Calculated properties

Calculations on Ba₂CdH₆ (P3̄m1, #164) with HSE06 yield a volume of 14.5 Å³/atom.